First-principles data

[PBEsol ΔSCF on r2SCAN+rVV10 geometries] β-Si₃N₄(0001) surface with 6.0 NH₂ and 6.0 NH groups per nm², surface N atom (bonded to 2 Si, and to Hf of the adsorbate; 1.5 Å below the adsorbate-free surface's top heavy atom) beside the adsorbed product of the step Hf-N-H* + AlMe3 → Hf-N-AlMe2* + CH4 (earlier: HfCl4 binds at N-H and loses Cl as HCl, then NH3 replaces the grafted group's Cl with NH2, releasing HCl (three times)), surface coverage 0.67 nm⁻² (remark: its lab check passed, but had no case like this; the product may have lower forms): N 1s XPS binding energy referred to the vacuum level of the surface before adsorption and calibrated to a single measured peak = 399.60 eV, N 1s binding energy shift relative to the substrate peak = -0.95 eV
[optB88-vdW//rev-vdW-DF2] reaction Ni(acac)* → Ni* + acac* on Al/Ni-terminated NiAl(110), acac: acetylacetonate (remark: this method puts whole depositions too far uphill): reaction energy for separately adsorbed reactants and products = 0.20 eV
[dielectric-dependent range-separated hybrid r2SCAN] vanadium on W's site beside O on Se's site in free-standing monolayer 2H-WSe2 (remark: such values missed their lab check): trap level Et − Ev (0/-) = 0.99 eV, trap depth Ec − Et (0/-) = 1.59 eV, position of the 0/-1 defect transition level relative to E_vac = -4.78 eV
[r2SCAN-D4//ωB97X-D3(BJ)] gaseous W(O)H2, name: dihydridooxotungsten (remark: not checked against measurements): vertical ionization energy = 9.55 eV, adiabatic ionization energy (AIE) = 8.34 eV, vertical electron affinity EA_v = 1.21 eV
[r²SCAN] interstitial hydrogen near the interface of SiO₂ with Si₀.₇₅Ge₀.₂₅(001) pseudomorphically strained to Si, 1.0 Å into the Si0.75Ge0.25 from interface 2, bonded to 1 O at charge +1, bonded to 1 Si at charge -1, Fermi level at the VBM of Si0.75Ge0.25, against H2 molecules (remark: one site in one model; probably a metastable form; not checked against measurements): formation energy for a defect charge of 0 = 1.43 eV
[PBEsol] B3 (zinc blende) Al₀.₆₇Sc₀.₃₃N substitutionally doped with 4.17 cation% Be and 4.17 anion% O, zero external stress, random alloy modelled by one Al₃₀Sc₁₆Be₂N₄₆O₂ SQS (remark: not checked against measurements): lattice parameter a = 4.520 angstrom
[PBEsol on HSE06 geometries] amorphous HfO₂ on an amorphous SiO₂ substrate, model's 56 O atoms bonded to two Si in the amorphous SiO2 in a stack (remark: atoms' shifts narrowly missed their lab check; one small model of the interface; includes this model's interface dipole): ⟨ΔEB⟩ of O 1s (initial state, zero at the mean line inside the amorphous HfO₂) = 0.09 eV, minimum initial-state O 1s core-level shift relative to the mean line inside the amorphous HfO₂ = -0.28 eV, maximum O 1s binding-energy shift in the initial-state approximation, referenced to the mean in the amorphous HfO₂ interior = 0.58 eV
[HSE06] orthorhombic Cd₇Sc (Cmcm), geometry optimized at the r²SCAN level, axis convention a < c < b: ρ₀λ product along a (constant mean free path approximation) = 18.6 ×10⁻¹⁶ Ω m², ρ₀λ product along b (constant mean free path approximation) = 16.7 ×10⁻¹⁶ Ω m², product of bulk resistivity and electron mean free path for current along c, with constant mean free path = 16.9 ×10⁻¹⁶ Ω m², resistivity times electron mean free path (same λ for all states, from the directional mean of the conductivity) = 17.4 ×10⁻¹⁶ Ω m²
[PBEsol + a wind-force scattering model] monoclinic AlCu (C2/m), vacancy-mediated Cu self-diffusion jump, diffusion step of 2.62 Å between Cu sites, from 4i (closest atom Al, 2.38 Å away) to 4i (closest atom Al, 2.49 Å away), displacement 0.13, -0.5, -0.01 in lattice coordinates, cell setting with β = 125° (remark: the same calculation in r2SCAN missed its lab check): electron-wind parameter K = ρZ_wind for I ∥ jump vector, counted negative when the wind drives the atom along the electron flow = -83 μΩ·cm
[ωB97M-V//r2SCAN+rVV10] benzotriazole adsorbed on hydroxylated monoclinic HfO2(-111), with 2.3 terminal OH and 2.3 bridging OH per nm², molecularly adsorbed at 0.76 per nm² (remark: not checked against measurements): Ead (negative values indicate attraction to the surface) = -1.68 eV
[optB88-vdW//rev-vdW-DF2] CO-covered Si-terminated Mo₅Si₃(110), in-plane cell area 1.01 nm² (remark: not checked against measurements): integral adsorption energy per adsorbate at 1.0 nm⁻² (negative if bound) = -1.61 eV, integral adsorption energy per adsorbate at 4.0 nm⁻² (negative if bound) = -1.45 eV, integral adsorption energy per adsorbate at 5.0 nm⁻² (negative if bound) = -1.34 eV, integral adsorption energy per adsorbate at 6.0 nm⁻² (negative if bound) = -1.25 eV, integral adsorption energy per adsorbate at 8.0 nm⁻² (negative if bound) = -1.12 eV, integral adsorption energy per adsorbate at 9.9 nm⁻² (negative if bound) = -0.98 eV
[r2SCAN+rVV10] polar orthorhombic (Pca21) Hf₀.₅Zr₀.₅O₂ with Al on 12.5% of the cation sites and Ta on 12.5% of the cation sites, unstressed, a single quasi-random Hf₁₂Zr₁₂Al₄Ta₄O₆₄ supercell, uniform P reversal in which polar and spacer layers trade places (remark: this method missed its lab check; real films switch at far lower fields): intrinsic coercive field from the maximum slope of the switching path, forward = 5.6 MV/cm, intrinsic coercive field from max. dE/dP along the path, backward switching = 5.0 MV/cm
[harmonic transition-state theory on r2SCAN+rVV10//rev-vdW-DF2] dissociation of adsorbed CCCCC into adsorbed CCCC and adsorbed C on the Si-terminated (112) surface of tetragonal WSi₂ (remark: the same calculation in rev-vdW-DF2 missed its lab check on barriers; the surface itself rearranges; the saddle has no imaginary mode on a rigid slab): decadic logarithm of the forward rate coefficient in s⁻¹ at 200 °C = -6.6, decadic logarithm of the forward rate coefficient in s⁻¹ at 300 °C = -3.1, decadic logarithm of the forward rate coefficient in s⁻¹ at 400 °C = -0.6, log10(k_rev/s⁻¹) at 300 °C, per site at unit coverages = 4.8
[rev-vdW-DF2//r2SCAN+rVV10] CH₂ on a Si(100)-(2×1) slab whose dimers each hold one OH and one H, with all OH on the same side of the row, coverage 0.85 per nm², reacted: its C on 2 Si, inserted into a surface bond, and in the surface 1 Si-Si bond opened (remark: not checked against measurements; other products may be lower): ΔE_ads, reactive, from the gas phase (exothermic < 0) = -4.99 eV
[r2SCAN+rVV10//rev-vdW-DF2] surface reaction SiF₃* → SiF₂* + F* on the Ni-terminated δ-Ni₂Si(100) surface (axes b < a < c) (remark: not checked against measurements): reaction energy for separately adsorbed reactants and products = 0.68 eV
[optB88-vdW//r2SCAN+rVV10] dried amorphous SiO2, with strained, exposed Si and 1.4 free OH per nm², reaction O-H* + AsH3 → O-AsH2* + H2, 1.45 nm² cell (remark: r2SCAN+rVV10 missed its lab check on barriers; one patch of a glass that a learned potential made; the slab has a lower form): activation energy from the adsorbed state = 2.27 eV, ΔETS (vs. separated reactants) = 1.85 eV